First-principles data

| compound | symmetry | case | method | remark | CBM effective mass [mₑ] |
|---|---|---|---|---|---|
| RbBrI6 | R-3m | - | DFT (r2SCAN) | - | 0.24 |
| C5H3BrN2O2 | P1 | at a pressure of 4 GPa | vdW-DF-cx | - | 1.70 |
| Ti3PtS8 | R-3m | - | r2SCAN+D3(BJ) | - | 0.32 |
| Sr4Sb2S | I4/mmm | - | DFT (LDA) | doubtful | 0.34 |
| YCuS2 | P-4m2 | - | DFT (LDA) | - | 0.29 |
| Pb7CdTe8 | R3m | - | DFT (PBEsol) | doubtful: the gap is so narrow that the bands may be inverted | 0.47 |
| C4MnNS5 | C2/c | at a pressure of 1 GPa | hybrid DFT (HSE06) | - | 1.91 |
| SnLiNO | Pmmn | - | DFT (r2SCAN) | - | 0.27 |